Calculated properties

We ran WC on Si2GeO6 (C2) and found that its enthalpy of formation is -2.37 eV per atom.
We ran PBEsol on Ba2O6TiZr (P4/mmm, no. 123) (3 GPa) and found that its a is 4.082 Å, its lattice parameter c is 8.095 Å, its crystallographic density Dx is 6.275 g/cm³, its mean nearest-neighbour distance is 2.163 Å, its shortest Ba–neighbor distance in the first coordination shell is 2.818 Å and its longest Ba bond length in the first coordination shell is 2.932 Å.